Relaxed structures from a DFT study of Re on Ag's site at the 1/2⟨110⟩ edge dislocation in Ag (Fm-3m)

They can include metastable forms and reference structures, such as a clean host or a free molecule. Learned potentials proposed many of the starting structures, and made any amorphous part.

The defect in the dipole's cell (Ag743Re), relaxed in PBEsol with the first 500 atoms held:
744
Lattice="44.7243 0 0 0.0742 28.0606 2.4825 0 0 9.93" pbc="T T T"
Ag 2.851 1.278 0.74
Ag 5.831 1.37 0.713
Ag 8.823 1.406 0.7
Ag 11.834 1.407 0.698
Ag 14.84 1.382 0.706
Ag 21.371 8.113 0.733
Ag 38.652 0.923 0.821
Ag 41.619 1.02 0.801
Ag 44.594 1.149 0.772
Ag 2.205 8.219 0.763
Ag 18.615 8.267 0.823
Ag 4.942 8.344 0.886
Ag 15.89 8.344 0.969
Ag 7.666 8.354 1.034
Ag 10.408 8.318 1.119
Ag 13.159 8.323 1.093
Ag 7.291 3.689 1.427
Ag 10.323 3.689 1.405
Ag 13.361 3.683 1.412
Ag 16.388 3.652 1.448
Ag 1.283 3.509 1.516
Ag 19.396 3.549 1.497
Ag 4.277 3.631 1.471
Ag 28.517 10.221 1.529
Ag 31.339 10.193 1.513
Ag 34.165 10.188 1.512
Ag 36.99 10.206 1.524
Ag 39.812 10.262 1.542
Ag 34.188 3.17 1.587
Ag 37.128 3.201 1.586
Ag 40.073 3.27 1.574
Ag 43.03 3.377 1.551
Ag 25.702 10.288 1.553
Ag 22.903 10.407 1.585
Ag 42.62 10.367 1.566
Ag 0.684 10.513 1.605
Ag 20.121 10.562 1.635
Ag 39.712 17.345 1.584
Ag 3.462 10.659 1.667
Ag 6.243 10.733 1.748
Ag 17.342 10.686 1.708
Ag 42.49 17.479 1.653
Ag 0.55 17.631 1.697
Ag 3.353 17.748 1.724
Ag 6.171 17.817 1.743
Ag 14.646 17.824 1.748
Ag 9.02 10.729 1.817
Ag 11.79 10.718 1.832
Ag 14.562 10.723 1.789
Ag 8.997 17.844 1.758
Ag 11.822 17.844 1.761
Ag 8.808 5.973 2.09
Ag 11.844 5.965 2.076
Ag 14.892 5.957 2.115
Ag 17.975 5.896 2.209
Ag 5.738 5.956 2.161
Ag 41.464 5.625 2.344
Ag 23.972 5.651 2.331
Ag 44.409 5.737 2.311
Ag 21.005 5.773 2.288
Ag 2.676 5.865 2.253
Ag 38.246 19.675 2.345
Ag 29.819 5.511 2.363
Ag 32.726 5.492 2.366
Ag 35.631 5.503 2.367
Ag 38.542 5.545 2.361
Ag 26.904 5.562 2.354
Ag 35.565 12.558 2.35
Ag 38.371 12.588 2.378
Ag 41.173 12.672 2.41
Ag 43.964 12.809 2.443
Ag 7.437 27.154 2.445
Ag 10.408 27.176 2.444
Ag 13.383 27.163 2.445
Ag 2.026 12.96 2.481
Ag 18.78 12.996 2.5
Ag 4.818 13.067 2.527
Ag 40.976 19.775 2.482
Ag 40.269 26.726 2.541
Ag 43.249 26.849 2.509
Ag 1.503 26.981 2.479
Ag 4.472 27.089 2.455
Ag 7.614 13.105 2.576
Ag 10.404 13.104 2.605
Ag 13.193 13.098 2.594
Ag 15.985 13.076 2.55
Ag 43.745 19.926 2.555
Ag 1.839 20.052 2.575
Ag 4.688 20.14 2.578
Ag 7.549 20.188 2.581
Ag 10.413 20.203 2.584
Ag 13.275 20.193 2.583
Ag 37.287 26.649 2.564
Ag 1.36 1.215 3.238
Ag 4.34 1.331 3.207
Ag 7.325 1.394 3.187
Ag 10.328 1.41 3.181
Ag 13.339 1.399 3.183
Ag 16.335 1.353 3.197
Ag 31.307 7.837 3.17
Ag 34.17 7.833 3.171
Ag 25.595 7.933 3.179
Ag 28.447 7.867 3.174
Ag 37.033 7.854 3.174
Ag 39.893 7.911 3.177
Ag 22.768 8.042 3.195
Ag 42.737 8.008 3.181
Ag 0.821 8.142 3.21
Ag 36.953 14.933 3.188
Ag 39.749 14.986 3.238
Ag 37.169 0.891 3.308
Ag 40.134 0.966 3.295
Ag 43.105 1.082 3.269
Ag 19.987 8.192 3.252
Ag 3.578 8.291 3.299
Ag 42.539 15.107 3.282
Ag 0.601 15.26 3.319
Ag 17.251 8.322 3.375
Ag 6.304 8.363 3.445
Ag 3.395 15.386 3.351
Ag 6.198 15.457 3.383
Ag 9.004 15.478 3.409
Ag 11.808 15.476 3.415
Ag 14.612 15.46 3.395
Ag 0.195 22.325 3.434
Ag 3.134 22.431 3.405
Ag 6.052 22.502 3.391
Ag 8.961 22.537 3.387
Ag 11.866 22.54 3.388
Ag 14.774 22.515 3.392
Ag 14.527 8.338 3.522
Ag 41.941 22.197 3.485
Ag 9.034 8.334 3.572
Ag 11.785 8.315 3.603
Ag 38.895 22.092 3.571
Ag 5.781 3.67 3.93
Ag 8.806 3.692 3.894
Ag 11.843 3.686 3.887
Ag 14.876 3.675 3.91
Ag 41.549 3.32 4.047
Ag 44.516 3.442 4.017
Ag 2.778 3.575 3.977
Ag 17.894 3.609 3.955
Ag 27.108 10.249 4.022
Ag 29.928 10.204 4.002
Ag 32.752 10.188 3.993
Ag 35.578 10.193 3.999
Ag 38.402 10.228 4.015
Ag 24.3 10.341 4.05
Ag 41.218 10.309 4.035
Ag 38.321 17.31 4.025
Ag 35.658 3.181 4.069
Ag 38.599 3.23 4.064
Ag 44.016 10.436 4.065
Ag 21.511 10.482 4.09
Ag 2.073 10.59 4.115
Ag 41.101 17.405 4.104
Ag 18.733 10.634 4.151
Ag 4.852 10.708 4.189
Ag 15.952 10.715 4.233
Ag 43.88 17.557 4.16
Ag 1.949 17.695 4.195
Ag 4.76 17.789 4.216
Ag 7.584 17.835 4.234
Ag 10.41 17.846 4.244
Ag 13.234 17.837 4.239
Ag 43.327 24.556 4.23
Ag 1.575 24.684 4.197
Ag 4.529 24.784 4.176
Ag 7.472 24.844 4.168
Ag 10.412 24.866 4.168
Ag 13.353 24.854 4.169
Ag 7.633 10.738 4.27
Ag 10.406 10.721 4.314
Ag 13.175 10.72 4.3
Ag 40.337 24.427 4.273
Ag 16.433 5.937 4.64
Ag 7.278 5.972 4.6
Ag 10.327 5.968 4.559
Ag 13.363 5.963 4.571
Ag 19.499 5.839 4.736
Ag 4.199 5.92 4.693
Ag 28.363 5.532 4.842
Ag 31.273 5.498 4.847
Ag 34.178 5.494 4.849
Ag 37.086 5.52 4.848
Ag 25.441 5.602 4.827
Ag 40.001 5.581 4.837
Ag 22.495 5.708 4.795
Ag 42.932 5.678 4.812
Ag 1.173 5.801 4.769
Ag 34.163 12.555 4.823
Ag 36.968 12.568 4.845
Ag 39.773 12.623 4.877
Ag 42.57 12.736 4.909
Ag 0.633 12.886 4.944
Ag 39.609 19.711 4.902
Ag 2.988 27.04 4.948
Ag 5.954 27.127 4.931
Ag 14.869 27.143 4.93
Ag 8.922 27.17 4.926
Ag 11.896 27.174 4.927
Ag 3.421 13.022 4.986
Ag 17.383 13.045 5.007
Ag 6.216 13.094 5.035
Ag 42.354 19.851 5.01
Ag 38.779 26.68 5.037
Ag 41.759 26.784 5.008
Ag 44.739 26.916 4.976
Ag 9.01 13.107 5.078
Ag 11.798 13.101 5.087
Ag 14.588 13.092 5.058
Ag 0.425 19.994 5.052
Ag 3.261 20.101 5.06
Ag 6.118 20.168 5.062
Ag 8.981 20.199 5.065
Ag 11.844 20.201 5.067
Ag 14.705 20.178 5.064
Ag 44.594 1.149 5.736
Ag 2.851 1.278 5.705
Ag 5.831 1.37 5.678
Ag 8.823 1.406 5.665
Ag 11.834 1.407 5.663
Ag 14.84 1.382 5.671
Ag 29.877 7.848 5.654
Ag 32.739 7.832 5.652
Ag 35.602 7.84 5.655
Ag 27.019 7.895 5.659
Ag 38.464 7.878 5.658
Ag 24.177 7.982 5.667
Ag 41.318 7.954 5.66
Ag 21.371 8.113 5.698
Ag 44.147 8.07 5.673
Ag 2.206 8.219 5.728
Ag 38.352 14.95 5.695
Ag 41.145 15.039 5.744
Ag 38.651 0.923 5.786
Ag 41.619 1.02 5.766
Ag 18.615 8.267 5.788
Ag 43.932 15.184 5.784
Ag 1.997 15.329 5.818
Ag 4.796 15.429 5.849
Ag 4.942 8.344 5.851
Ag 15.89 8.344 5.934
Ag 16.013 15.44 5.86
Ag 7.601 15.472 5.88
Ag 10.407 15.479 5.898
Ag 13.21 15.471 5.89
Ag 43.437 22.262 5.939
Ag 1.668 22.382 5.9
Ag 4.594 22.471 5.879
Ag 7.507 22.523 5.871
Ag 10.414 22.542 5.87
Ag 13.32 22.531 5.872
Ag 7.666 8.354 5.999
Ag 40.428 22.137 6.005
Ag 10.408 8.318 6.084
Ag 13.159 8.323 6.058
Ag 4.277 3.631 6.436
Ag 7.291 3.689 6.392
Ag 10.324 3.689 6.37
Ag 13.361 3.683 6.378
Ag 16.388 3.652 6.413
Ag 40.073 3.27 6.54
Ag 43.03 3.377 6.516
Ag 1.283 3.509 6.481
Ag 19.396 3.549 6.462
Ag 28.517 10.221 6.494
Ag 31.34 10.193 6.478
Ag 34.165 10.188 6.477
Ag 36.99 10.206 6.489
Ag 25.702 10.289 6.518
Ag 39.812 10.262 6.507
Ag 42.62 10.367 6.531
Ag 39.712 17.345 6.549
Ag 34.188 3.17 6.552
Ag 37.128 3.201 6.55
Ag 22.903 10.407 6.55
Ag 0.684 10.512 6.57
Ag 20.121 10.562 6.6
Ag 3.462 10.659 6.632
Ag 42.49 17.479 6.618
Ag 8.942 24.859 6.65
Ag 6.243 10.733 6.713
Ag 17.343 10.687 6.673
Ag 0.55 17.631 6.662
Ag 3.353 17.748 6.689
Ag 6.171 17.817 6.708
Ag 8.997 17.844 6.723
Ag 11.822 17.844 6.725
Ag 14.646 17.824 6.713
Ag 41.834 24.489 6.733
Ag 0.092 24.622 6.695
Ag 3.054 24.738 6.667
Ag 6.001 24.819 6.653
Ag 14.825 24.834 6.654
Ag 11.883 24.864 6.651
Ag 9.02 10.73 6.781
Ag 11.79 10.718 6.797
Ag 14.563 10.723 6.754
Ag 38.835 24.379 6.779
Ag 11.843 5.965 7.041
Ag 5.738 5.956 7.126
Ag 8.807 5.973 7.055
Ag 14.893 5.957 7.08
Ag 2.676 5.865 7.218
Ag 17.974 5.896 7.174
Ag 29.819 5.511 7.328
Ag 32.726 5.492 7.331
Ag 35.631 5.503 7.332
Ag 38.542 5.546 7.326
Ag 26.904 5.562 7.319
Ag 41.464 5.625 7.309
Ag 23.972 5.651 7.296
Ag 44.409 5.737 7.276
Ag 21.005 5.773 7.252
Ag 35.565 12.558 7.314
Ag 38.371 12.589 7.343
Ag 38.246 19.675 7.31
Ag 41.173 12.673 7.375
Ag 43.964 12.809 7.408
Ag 2.026 12.96 7.446
Ag 40.976 19.775 7.447
Ag 1.503 26.981 7.444
Ag 4.472 27.089 7.42
Ag 7.437 27.154 7.41
Ag 10.408 27.176 7.409
Ag 13.383 27.163 7.411
Ag 18.78 12.996 7.465
Ag 4.818 13.067 7.492
Ag 7.614 13.105 7.541
Ag 15.985 13.076 7.515
Ag 43.745 19.926 7.52
Ag 1.839 20.052 7.54
Ag 4.688 20.14 7.543
Ag 7.549 20.188 7.546
Ag 10.413 20.203 7.549
Ag 13.275 20.193 7.548
Ag 37.287 26.649 7.529
Ag 40.269 26.726 7.506
Ag 43.249 26.849 7.474
Ag 10.404 13.104 7.57
Ag 13.192 13.098 7.559
Ag 10.327 1.41 8.146
Ag 13.339 1.398 8.148
Ag 31.307 7.837 8.135
Ag 34.17 7.833 8.136
Ag 25.595 7.933 8.144
Ag 28.447 7.867 8.139
Ag 37.033 7.854 8.139
Ag 39.893 7.911 8.141
Ag 42.737 8.008 8.146
Ag 43.105 1.082 8.234
Ag 1.36 1.215 8.203
Ag 4.34 1.331 8.172
Ag 7.325 1.394 8.152
Ag 16.335 1.353 8.162
Ag 22.768 8.043 8.16
Ag 0.821 8.142 8.175
Ag 19.987 8.192 8.217
Ag 36.954 14.932 8.153
Ag 39.749 14.986 8.203
Ag 42.539 15.107 8.247
Ag 37.169 0.891 8.273
Ag 40.134 0.966 8.26
Ag 3.578 8.291 8.264
Ag 17.251 8.322 8.34
Ag 0.601 15.26 8.284
Ag 3.395 15.386 8.316
Ag 6.198 15.457 8.348
Ag 6.304 8.363 8.41
Ag 9.004 15.478 8.374
Ag 11.808 15.476 8.38
Ag 14.612 15.46 8.36
Ag 41.941 22.198 8.45
Ag 0.196 22.325 8.399
Ag 3.134 22.43 8.37
Ag 6.052 22.502 8.356
Ag 8.961 22.537 8.352
Ag 11.866 22.54 8.353
Ag 14.774 22.515 8.357
Ag 9.034 8.333 8.537
Ag 14.527 8.338 8.487
Ag 38.895 22.092 8.536
Ag 11.785 8.315 8.568
Ag 2.778 3.575 8.942
Ag 17.894 3.609 8.92
Ag 5.782 3.67 8.895
Ag 8.805 3.692 8.86
Ag 11.843 3.686 8.852
Ag 14.877 3.675 8.874
Ag 35.658 3.181 9.034
Ag 38.599 3.23 9.029
Ag 41.55 3.319 9.012
Ag 44.516 3.442 8.982
Ag 27.108 10.249 8.987
Ag 29.928 10.204 8.967
Ag 32.752 10.188 8.958
Ag 35.578 10.193 8.964
Ag 38.402 10.228 8.98
Ag 24.3 10.341 9.015
Ag 41.218 10.309 9
Ag 44.016 10.436 9.03
Ag 38.321 17.309 8.989
Ag 21.51 10.483 9.055
Ag 2.073 10.59 9.08
Ag 18.732 10.634 9.116
Ag 41.101 17.405 9.068
Ag 43.88 17.557 9.124
Ag 4.529 24.783 9.141
Ag 7.472 24.844 9.133
Ag 10.413 24.866 9.133
Ag 13.353 24.854 9.134
Ag 4.852 10.708 9.154
Ag 7.633 10.737 9.235
Ag 15.952 10.715 9.198
Ag 1.949 17.695 9.159
Ag 4.761 17.789 9.18
Ag 7.584 17.835 9.198
Ag 10.41 17.847 9.208
Ag 13.234 17.837 9.203
Ag 40.337 24.427 9.238
Ag 43.327 24.556 9.195
Ag 1.575 24.684 9.162
Ag 10.405 10.721 9.279
Ag 13.175 10.721 9.265
Ag 10.328 5.968 9.524
Ag 13.363 5.963 9.535
Ag 16.434 5.937 9.606
Ag 7.278 5.973 9.566
Ag 1.173 5.801 9.734
Ag 19.5 5.839 9.701
Ag 4.199 5.92 9.658
Ag 28.363 5.532 9.807
Ag 31.273 5.498 9.812
Ag 34.178 5.494 9.814
Ag 37.086 5.52 9.813
Ag 25.441 5.602 9.792
Ag 40.001 5.581 9.802
Ag 22.495 5.708 9.76
Ag 42.932 5.678 9.777
Ag 34.163 12.555 9.788
Ag 36.968 12.568 9.81
Ag 39.773 12.623 9.842
Ag 42.57 12.736 9.874
Ag 0.633 12.886 9.909
Ag 39.609 19.711 9.866
Ag 44.739 26.916 9.94
Ag 2.988 27.04 9.912
Ag 5.954 27.127 9.895
Ag 14.869 27.143 9.894
Ag 8.921 27.17 9.89
Ag 11.896 27.174 9.892
Ag 3.421 13.022 9.951
Ag 17.383 13.045 9.972
Ag 6.216 13.094 10
Ag 9.01 13.106 10.043
Ag 14.588 13.092 10.023
Ag 42.354 19.851 9.974
Ag 0.425 19.994 10.016
Ag 3.261 20.101 10.024
Ag 6.118 20.168 10.026
Ag 8.981 20.199 10.029
Ag 11.844 20.201 10.031
Ag 14.705 20.178 10.028
Ag 38.779 26.68 10.001
Ag 41.759 26.784 9.972
Ag 11.798 13.101 10.052
Ag 29.877 7.848 10.619
Ag 32.739 7.832 10.617
Ag 35.602 7.84 10.62
Ag 27.019 7.895 10.624
Ag 38.464 7.878 10.623
Ag 24.177 7.982 10.632
Ag 41.318 7.954 10.625
Ag 44.147 8.07 10.638
Ag 38.352 14.95 10.66
Ag 41.145 15.039 10.708
Ag 43.932 15.184 10.748
Ag 1.997 15.329 10.782
Ag 4.796 15.429 10.813
Ag 16.014 15.439 10.824
Ag 7.601 15.472 10.844
Ag 4.595 22.471 10.843
Ag 7.507 22.523 10.835
Ag 10.414 22.542 10.834
Ag 13.32 22.531 10.836
Ag 10.406 15.479 10.862
Ag 13.21 15.471 10.854
Ag 43.437 22.262 10.903
Ag 1.668 22.382 10.864
Ag 40.428 22.137 10.969
Ag 3.054 24.739 11.631
Ag 6.002 24.819 11.617
Ag 14.825 24.834 11.618
Ag 8.943 24.859 11.614
Ag 11.883 24.864 11.615
Ag 38.835 24.379 11.743
Ag 41.834 24.489 11.697
Ag 0.092 24.622 11.659
Ag 17.826 1.31 0.729
Ag 26.765 0.946 0.818
Ag 29.733 0.874 0.828
Ag 32.709 0.854 0.827
Ag 35.683 0.868 0.826
Ag 23.793 1.053 0.796
Ag 20.809 1.188 0.762
Ag 22.384 3.413 1.538
Ag 28.305 3.214 1.583
Ag 31.247 3.171 1.585
Ag 25.352 3.295 1.568
Ag 25.842 17.387 1.597
Ag 23.07 17.534 1.664
Ag 20.276 17.667 1.703
Ag 17.469 17.77 1.729
Ag 30.05 19.685 2.222
Ag 32.783 19.719 2.152
Ag 35.524 19.696 2.199
Ag 32.762 12.554 2.338
Ag 27.153 12.613 2.388
Ag 29.957 12.568 2.356
Ag 24.357 12.712 2.423
Ag 27.333 19.73 2.38
Ag 21.569 12.856 2.46
Ag 24.615 19.842 2.509
Ag 25.283 26.756 2.537
Ag 22.299 26.889 2.508
Ag 19.323 27.015 2.471
Ag 16.353 27.111 2.452
Ag 21.826 19.965 2.562
Ag 18.994 20.08 2.577
Ag 16.137 20.155 2.582
Ag 31.265 26.625 2.573
Ag 34.28 26.619 2.566
Ag 28.264 26.661 2.559
Ag 19.318 1.252 3.228
Ag 31.376 14.927 3.156
Ag 34.163 14.928 3.153
Ag 25.789 15.022 3.247
Ag 28.582 14.951 3.197
Ag 28.251 0.902 3.307
Ag 31.219 0.858 3.307
Ag 34.195 0.854 3.308
Ag 25.28 0.994 3.291
Ag 22.3 1.123 3.261
Ag 23.003 15.156 3.29
Ag 20.214 15.3 3.328
Ag 17.416 15.407 3.361
Ag 20.642 22.357 3.435
Ag 17.695 22.453 3.404
Re 26.585 22.111 3.532
Ag 23.651 22.243 3.49
Ag 29.603 22.06 3.613
Ag 32.736 22.065 3.672
Ag 35.806 22.062 3.654
Ag 32.777 17.312 3.921
Ag 35.545 17.302 3.947
Ag 23.872 3.349 4.037
Ag 20.89 3.483 4.004
Ag 27.226 17.343 4.037
Ag 30.007 17.3 3.959
Ag 29.776 3.187 4.067
Ag 32.718 3.165 4.069
Ag 26.831 3.251 4.057
Ag 24.454 17.456 4.115
Ag 21.672 17.599 4.165
Ag 18.873 17.724 4.2
Ag 16.058 17.802 4.221
Ag 22.224 24.592 4.227
Ag 19.253 24.713 4.194
Ag 16.297 24.803 4.174
Ag 28.159 24.339 4.293
Ag 31.219 24.328 4.333
Ag 34.28 24.337 4.34
Ag 37.325 24.349 4.315
Ag 25.225 24.449 4.265
Ag 34.157 19.714 4.642
Ag 31.409 19.705 4.656
Ag 36.889 19.677 4.748
Ag 31.361 12.557 4.826
Ag 28.684 19.675 4.781
Ag 28.554 12.584 4.853
Ag 25.754 12.655 4.888
Ag 22.962 12.78 4.922
Ag 25.975 19.783 4.923
Ag 17.839 27.067 4.942
Ag 20.175 12.93 4.962
Ag 23.209 19.887 5.023
Ag 29.748 26.623 5.044
Ag 35.783 26.626 5.048
Ag 26.774 26.706 5.035
Ag 23.797 26.817 5.003
Ag 20.811 26.953 4.971
Ag 20.41 20.027 5.052
Ag 17.569 20.122 5.062
Ag 32.767 26.613 5.05
Ag 32.768 14.931 5.632
Ag 35.558 14.927 5.649
Ag 20.811 1.186 5.727
Ag 17.827 1.31 5.693
Ag 29.98 14.93 5.656
Ag 27.185 14.976 5.704
Ag 29.738 0.881 5.793
Ag 32.706 0.851 5.79
Ag 35.681 0.866 5.79
Ag 26.766 0.951 5.783
Ag 23.789 1.058 5.762
Ag 24.395 15.079 5.752
Ag 21.608 15.227 5.792
Ag 18.816 15.361 5.827
Ag 22.111 22.298 5.933
Ag 19.157 22.409 5.899
Ag 16.232 22.487 5.879
Ag 28.072 22.081 6.02
Ag 25.117 22.186 5.969
Ag 31.211 22.06 6.133
Ag 37.35 22.068 6.102
Ag 34.277 22.066 6.152
Ag 31.391 17.311 6.415
Ag 34.16 17.311 6.408
Ag 28.305 3.216 6.548
Ag 25.352 3.297 6.533
Ag 22.383 3.416 6.504
Ag 28.618 17.305 6.478
Ag 36.932 17.297 6.465
Ag 31.249 3.175 6.551
Ag 25.837 17.387 6.557
Ag 23.063 17.523 6.626
Ag 20.275 17.667 6.667
Ag 17.467 17.769 6.694
Ag 23.714 24.527 6.729
Ag 20.734 24.656 6.693
Ag 17.772 24.764 6.664
Ag 29.696 24.335 6.8
Ag 32.748 24.334 6.821
Ag 35.806 24.341 6.813
Ag 26.702 24.424 6.794
Ag 32.781 19.72 7.114
Ag 30.044 19.687 7.193
Ag 35.524 19.696 7.165
Ag 29.957 12.567 7.321
Ag 32.761 12.556 7.304
Ag 27.325 19.696 7.342
Ag 27.154 12.611 7.352
Ag 24.357 12.709 7.388
Ag 21.569 12.855 7.425
Ag 19.323 27.015 7.438
Ag 16.354 27.111 7.416
Ag 24.592 19.825 7.46
Ag 21.815 19.964 7.525
Ag 18.99 20.079 7.543
Ag 16.137 20.154 7.545
Ag 31.257 26.618 7.528
Ag 34.274 26.615 7.532
Ag 28.27 26.669 7.532
Ag 25.281 26.764 7.509
Ag 22.301 26.887 7.467
Ag 31.374 14.934 8.122
Ag 34.163 14.929 8.117
Ag 22.299 1.122 8.228
Ag 19.318 1.253 8.192
Ag 28.582 14.946 8.163
Ag 25.789 15.017 8.212
Ag 28.249 0.906 8.271
Ag 31.224 0.864 8.276
Ag 34.196 0.855 8.272
Ag 25.28 0.995 8.255
Ag 23.003 15.153 8.256
Ag 20.214 15.299 8.293
Ag 17.416 15.407 8.326
Ag 23.61 22.237 8.449
Ag 20.632 22.358 8.399
Ag 17.694 22.453 8.371
Ag 26.623 22.12 8.516
Ag 29.674 22.068 8.591
Ag 32.75 22.067 8.637
Ag 35.808 22.063 8.618
Ag 30.005 17.307 8.926
Ag 32.776 17.315 8.886
Ag 35.545 17.302 8.912
Ag 26.83 3.25 9.024
Ag 29.776 3.187 9.033
Ag 32.719 3.168 9.034
Ag 23.871 3.349 9.003
Ag 20.89 3.483 8.968
Ag 27.228 17.334 9.001
Ag 24.451 17.449 9.077
Ag 21.671 17.598 9.133
Ag 16.297 24.804 9.141
Ag 18.874 17.724 9.164
Ag 16.059 17.801 9.187
Ag 25.205 24.462 9.244
Ag 22.222 24.591 9.19
Ag 19.249 24.715 9.159
Ag 31.228 24.336 9.297
Ag 34.282 24.339 9.304
Ag 28.208 24.37 9.287
Ag 37.323 24.35 9.282
Ag 31.41 19.711 9.622
Ag 34.155 19.715 9.606
Ag 28.68 19.69 9.746
Ag 36.888 19.676 9.714
Ag 28.554 12.583 9.818
Ag 31.36 12.56 9.79
Ag 25.753 12.652 9.853
Ag 22.962 12.781 9.888
Ag 20.176 12.932 9.927
Ag 25.959 19.739 9.887
Ag 20.811 26.952 9.935
Ag 17.837 27.068 9.908
Ag 23.212 19.893 9.986
Ag 20.41 20.027 10.021
Ag 17.566 20.122 10.028
Ag 29.766 26.643 10.017
Ag 32.767 26.616 10.014
Ag 35.785 26.628 10.013
Ag 26.774 26.703 10.003
Ag 23.79 26.823 9.97
Ag 29.98 14.933 10.621
Ag 32.769 14.931 10.597
Ag 35.558 14.928 10.614
Ag 27.185 14.975 10.669
Ag 24.395 15.082 10.717
Ag 21.609 15.23 10.759
Ag 18.816 15.361 10.792
Ag 16.232 22.488 10.844
Ag 22.118 22.297 10.909
Ag 19.161 22.41 10.865
Ag 25.142 22.174 10.988
Ag 28.126 22.092 11.067
Ag 31.221 22.064 11.114
Ag 34.279 22.066 11.119
Ag 37.349 22.069 11.067
Ag 28.614 17.314 11.444
Ag 31.391 17.309 11.381
Ag 34.16 17.31 11.374
Ag 36.933 17.297 11.429
Ag 17.776 24.763 11.631
Ag 23.7 24.533 11.689
Ag 20.736 24.655 11.656
Ag 32.755 24.339 11.79
Ag 35.804 24.342 11.78
Ag 26.699 24.392 11.763
Ag 29.73 24.354 11.769
